First-principles data

Task: estimate the DFT-r2SCAN result for a substitutional Ca impurity at the Al site in zinc blende aluminum phosphide in F-43m, cubic.
Answer: shortest Ca–P bond length, q = +1 2.73 Å, off-center displacement of Ca (charge state +1) 0.94 Å, shortest Ca–P bond length, q = 0 2.65 Å, off-center displacement of Ca (charge state 0) 0.49 Å, shortest Ca–P bond length, q = -1 2.63 Å and off-center displacement of Ca (charge state -1) 0.12 Å